First-principles data

rev-vdW-DF2 gives an ordered monolayer of the sulfonic acid C8H18O3S (R-SO3H → RSO3* + ½ H2, R = octyl) on pristine (111) facet of Ni (1-molecule cell, 4.81 molecules/nm²) (remark: not checked against measurements; uncertain by about 0.2 μB) a change in spin moment of the ferromagnetic slab upon adsorption of 0.3 μB per molecule.